Computed values

* interstitial H in loosely packed, low-density amorphous InGaZnO₄ (5.24 g/cm³), total charge -1, r(H–Zn) = 1.64 Å, r(H–In) = 1.96 Å, r(H···O) = 2.74 Å to the nearest O: r2SCAN meta-GGA (remark: a learned potential made the glass; this method's wavenumbers just missed their lab check) highest harmonic wavenumber of H 1616 cm^-1, Bader charge of the hydrogen atom -0.46 e
* one H substituting for O in amorphous In-Ga-Zn oxide (In:Ga:Zn = 1:3:2), charge +1, with H bonded to Zn at 1.67 Å, Ga at 2.01 Å, In at 2.12 Å, and 2.46 Å from the nearest O: r2SCAN meta-GGA (remark: a learned potential made the glass; this method's wavenumbers just missed their lab check) highest harmonic wavenumber of H 1351 cm^-1, Bader charge of the hydrogen atom -0.47 e